formula; symmetry; case; theory; result
Bi3SbO2Te4; Cm; -; GW (G0W0 from r2SCAN); calculated band gap 1.09 eV
Pb5SeTe4; C2/m; (010)-plane biaxial strain: +1%; r2SCAN meta-GGA; "energy relative to the unstrained cell 1.721 meV/atom; mean in-plane stress, positive in tension 0.809 GPa"
KAgN2S6; R3m; -; r2SCAN meta-GGA; "density 2.739 g/cm³; mean distance to the nearest neighbour 1.939 Å; lattice constant a 6.244 Å; mean distance from Ag to its 16 nearest neighbours 3.529 Å"
alpha-magnesium sesquicarbide; -; -; r2SCAN+rVV10; volume 12.4 Å³ per atom